DFT results

formula & symmetry & system & functional & remark & result \\
\hline
rock salt magnesia & - & S$_{O}$ defect, ground-state configuration in each charge state & DD-r2SCAN & not checked against measurements & relaxation volume ΔV$_{rel}$ of the 0 charge state 16.8 Å3; slope of the defect formation energy versus biaxial strain in the (001) plane (tensile positive) for charge state 0 -264 meV/%; formation energy change per unit tensile strain under [110] uniaxial stress, defect charge 0 -124 meV/% \\
IrAl & Pm$\bar{3}$m & P$_{i}$ defect, lowest-energy site, P coordinated by 2 Al and 4 Ir & DFT-r2SCAN & the real crystal is probably full of vacancies, unlike this ideal one; rough, from a coarse k-mesh & defect relaxation volume 25.4 Å3 \\
diamond cubic Si & Fd-3m & N on Si's site, in its lowest form at each charge & DFT-r2SCAN & - & relaxation volume ΔV$_{rel}$ of the +1 charge state, Fermi energy at the valence band edge -25.5 Å3; relaxation volume for q = +1, E$_F$ at the CBM -28.3 Å3; linear strain dependence of the formation energy under in-plane biaxial tension on (001), defect charge +1, Fermi level pinned at the valence band edge 195 meV/%; ∂E$_{form}$/∂ε for [110] uniaxial loading with free lateral relaxation, tensile strain positive, charge +1, Fermi energy at the VBM 91 meV/% \\
beta-Si3N4 & P63/m & Ge on Si's site next to a vacancy of Si, in its lowest form at each charge & DD-r2SCAN & not checked against measurements & relaxation volume ΔV$_{rel}$ of the -1 charge state, Fermi energy at the valence band edge 2.2 Å3; relaxation volume for q = -1, E$_F$ at the CBM 0.0 Å3 \\
Al$_3$Ni & Pnma & Ni$_{Al}$ defect, site symmetry 1, multiplicity 8 & DFT-r2SCAN & - & Ω$_{rel}$ (supercell size: 128 sites) -5.0 Å3; Bader net charge of the nickel atom in the antisite defect -1.07 e \\
rhombohedral perovskite lanthanum aluminum oxide & - & V$_{O}$-V$_{O}$ pair, ground-state configuration in each charge state & DD-r2SCAN & rough, as the host's stress is far from linear; not checked against measurements & relaxation volume ΔV$_{rel}$ of the +1 charge state, Fermi energy at the valence band edge -1.1 Å3; relaxation volume for q = +1, E$_F$ at the CBM -2.5 Å3 \\
ZrSiO$_4$ (zirconium orthosilicate) & I4$_1$/amd & V$_{O}$-V$_{O}$ pair, ground-state configuration in each charge state & DD-r2SCAN & not checked against measurements & relaxation volume ΔV$_{rel}$ of the +4 charge state, Fermi energy at the valence band edge 5.3 Å3; relaxation volume for q = +4, E$_F$ at the CBM 22.5 Å3; linear strain dependence of the formation energy under in-plane biaxial tension on (001), defect charge +4, Fermi level pinned at the valence band edge -128 meV/%; ∂E$_{form}$/∂ε for [100] uniaxial loading with free lateral relaxation, tensile strain positive, charge +4, Fermi energy at the VBM -61 meV/% \\
InGaZnO4 & P2/m & interstitial S, with its cations ordered, in the lowest form on its migration path & DFT-r2SCAN & a rival form or path lies close; not checked against measurements & relaxation volume ΔV$_{rel}$ of the 0 charge state 21.3 Å3 \\